Calculated properties

crystal & symmetry & case & functional & remark & result \\
\hline
hydroxylated α-Al$_{2}$O$_{3}$(0001) surface with 15.3 bridging OH groups per nm² & - & intact adsorbed RuCp2, adsorbate coverage of 0.73 per nm² & r²SCAN on r²SCAN+rVV10 geometries & - & E$_{vac}$(with adsorbate) − E$_{vac}$(without adsorbate) 0.06 eV \\
the reaction N2H4* → NH2NH* + H* on Ir(111) precovered with 3.1 acac per nm² & - & 1.61 nm² cell, acac: acetylacetonate & rev-vdW-DF2 & this method missed its lab check on clean surfaces' barriers; the layer has a lower arrangement that the search missed; the barrier may be too high, as the path starts above the reactants' lowest state; the search may have missed a lower arrangement of the layer; the clean surface's cell may differ in width & ΔΔE_TS (covered − clean, each vs. gas phase) 0.37 eV \\
amorphous mixed oxide of indium, gallium and zinc in the atomic proportions 1:3:2 & - & O atom (bonded to 1 In, 1 Ga and 1 Zn; 3.74 Å from the defect) at interstitial H (charge -1; as H on metal; nearest metals Ga at 1.8 Å, In at 1.9 Å, Ga at 3.1 Å, Ga at 3.3 Å and Ga at 3.3 Å) & r2SCAN meta-GGA & not checked against measurements; a learned potential made the glass; usually not the lowest form at this charge; includes a lasting rearrangement of the glass; without the cell's charged background, about 0.2 eV higher per unit of positive charge; with the core hole its sign may differ & initial-state contribution to the O 1s binding energy shift from the average over O atoms in the defect-free film -0.40 eV; O 1s binding energy shift without final-state effects, relative to the same atom in the absence of the defect 0.01 eV \\
amorphous indium-zinc oxide (5:1 In:Zn) & - & O atom (bonded to 3 In and 1 Zn; 3.30 Å from the defect) at an O vacancy (charge 0; the missing O was bonded to 3 In; nearest metals In at 2.3 Å, In at 2.3 Å, In at 2.4 Å, In at 2.8 Å and In at 3.2 Å) & r2SCAN meta-GGA & not checked against measurements; a learned potential made the glass; with the core hole its sign may differ & initial-state contribution to the O 1s binding energy shift from the average over O atoms in the defect-free film 0.86 eV; O 1s binding energy shift without final-state effects, relative to the same atom in the absence of the defect -0.01 eV \\
monoclinic hafnium oxide & P2$_{1}$/c & $\mathrm{N_{O}}$-$\mathrm{Li_{i}}$ pair, charge +1, spin 1/2, on the O site with 3 Hf at a mean 2.08 Å, about C1 symmetry, nucleus: Hf with 6 O at 2.03 to 2.25 Å and 1 N at 2.22 Å, 2.22 Å from the atom with the most spin & PBEsol on HSE06 geometries & this charge is never the stable one & Voronoi spin population of the atom -0.002 electrons \\
bilayer of SnSSe (S-Sn-Se from the bottom) in AbC AcB stacking & - & site order: bottom to top, uppercase = anion & rev-vdW-DF2 & not checked against measurements & electrostatic potential difference (vacuum above minus vacuum below) 570.9 mV; interlayer shear mode of rigid layers 17.6 cm-1; rigid-layer LBM frequency 29.5 cm-1 \\
N substituting for O, with H added, near the a-HfO$_{2}$/a-In$_{2}$O$_{3}$ interface & - & depth in a-In$_{2}$O$_{3}$ = 2.3 Å, relative to interface 1 & HISS & one site in one model; the passivant doesn't stay bonded at the defect; its depth differs with its charge; not checked against measurements & energy required to remove the H atom to a free neutral atom at fixed defect charge 0 4.68 eV \\
C substituting for O, with H added, near the a-SiO$_{2}$/a-InGaZnO$_{4}$ interface & - & depth in a-InGaZnO$_{4}$ = 2.5 Å, relative to interface 2 & HSE06 hybrid DFT & one site in one model; one charge is only metastable; the glass itself may hold the carrier; includes a wider rearrangement of the stack; an unsure charge correction; this method missed its lab check & +3/+2 CTL referenced to the VBM of amorphous InGaZnO$_{4}$ 2.92 eV \\
the reaction SiH4* → SiH3* + H* on Si-terminated NbSi2(10-12) precovered with 6.5 Br per nm² & - & 1.53 nm² cell & harmonic transition-state theory on optB88-vdW//rev-vdW-DF2 & the same calculation in rev-vdW-DF2 missed its lab check on clean surfaces' barriers; the surface itself rearranges & log10 of the forward rate constant in s⁻¹ at 200 °C 2.4; log10 of the forward rate constant in s⁻¹ at 300 °C 3.8; log10 of the forward rate constant in s⁻¹ at 400 °C 4.7; common logarithm of the rate constant of the back reaction in s⁻¹ per site, at 300 °C and unit coverages 6.4; log10 of the unblocked reaction probability per gas-surface encounter at 300 °C (no blocking by the layer) -7.8 \\
wurtzite aluminum nitride & P6$_{3}$mc & $\mathrm{Ti_{Al}}$-$\mathrm{H_{i}}$ pair, total magnetization (μB): 0 for q = 0, 1 for q = -1 & HISS & such values missed their lab check & reorganization energy in charge state 0, from the optimized geometry of charge state -1 0.84 eV; Huang–Rhys factor in charge state 0, starting from the geometry of charge state -1 9.3; effective phonon energy ħΩ in charge state 0, along the 0/-1 configuration coordinate 85 meV; reorganization energy in charge state -1, from the optimized geometry of charge state 0 0.85 eV; Huang–Rhys factor in charge state -1, starting from the geometry of charge state 0 9.8; effective phonon energy ħΩ in charge state -1, along the 0/-1 configuration coordinate 81 meV \\
Cu(100) surface, no adsorbates or surface termination groups & - & reaction H2 → H* + H* (dissociative adsorption), periodic surface cell, 1.01 nm² & rev-vdW-DF2//r²SCAN+rVV10 & not checked against measurements & E$_{ads}$ before reaction (negative = bound) 0.05 eV; ΔE$_{rxn}$ from the separated reactants to the product -0.31 eV \\
one additional N atom incorporated in an amorphous W$_{64}$B$_{20}$N$_{16}$ matrix & - & single supercell, most stable site, W neighbour distances 2.07, 2.08, 2.13, 2.25, 2.32 Å, ZPE-uncorrected & PBEsol on rescaled r²SCAN geometries & not checked against measurements; a cell of the glass isn't fully settled; a most stable site has a host atom moved to another place, and a lower one may have been missed; a learned potential made the glass & absorption energy per atom at the most stable site relative to N$_{2}$ gas -1.33 eV \\
bare (111)-oriented Rh & - & band of the O-C stretch of CH3 bonded to O (one mode per cell) at the reacting site before the step OMe* → O* + CH3* (earlier: OMe is adsorbed alone), supercell cross-section 1.0 nm² & r²SCAN+rVV10 & not checked against measurements & integrated IR absorption intensity per cell, polarised along the surface normal 57 km/mol \\
Ru(10-10) with a terrace F density of 1.1 per nm² & - & etch step *Ru + *F → RuF(g) (the Ru is an adatom, and takes F from the terrace), 0.92 nm^2 surface supercell & r²SCAN+rVV10 & r2SCAN+rVV10's magnetism here may be an artefact; the open-shell product is less sure & zero-point contribution to ΔE$_{rxn}$ to the separated products -0.04 eV \\
homogeneous gas reaction in which Ru(CH$_{2}$CHCH$_{2}$)$_{2}$ oxidatively adds SiH$_{2}$Cl$_{2}$ to afford Ru(CH$_{2}$CHCH$_{2}$)$_{2}$(SiH$_{2}$Cl)Cl & - & - & ωB97M-V//ωB97X-D3(BJ) & this method missed its lab check on transition metals' reaction enthalpies; a species has a lower, rearranged form & ΔH$_{r}$(T = 298 K) -112.2 kJ mol⁻¹; Gibbs free energy of reaction at 100 °C and 1 bar -43.0 kJ mol⁻¹; Gibbs free energy of reaction at 200 °C and 1 bar -24.3 kJ mol⁻¹; Gibbs free energy of reaction at 300 °C and 1 bar -5.8 kJ mol⁻¹; Gibbs free energy of reaction at 400 °C and 1 bar 12.5 kJ mol⁻¹ \\
InGaZnO4 & P2/m & Sn on Ga's site next to Zn on Ga's site, with its cations ordered, net spin 1 μB at charge +1 and 0 μB at charge 0 & r2SCAN meta-GGA & one charge would lose its carrier to a band; depends on the cell's size & generalised configuration coordinate offset ΔQ between the +1 and 0 charge states 0.67 amu^½ Å; maximum atomic displacement between charge states +1 and 0 0.04 angstrom \\